one-shot HSE06 on r2SCAN+rVV10 orbitals and geometries run on free-standing (101) slab of tetragonal (P42/nmc) ZrO2 with 6 cation layers, hkl with respect to a = 3.6 Å, b = 3.6 Å, c = 5.2 Å, bare surfaces, 1 Sn on Zr sites per 45 Å² supercell, dopants in cation layer 2 from the surface (remark: not checked against measurements) finished: solution energy (taking up rutile SnO2 and giving off monoclinic ZrO2) = 0.422 eV per Sn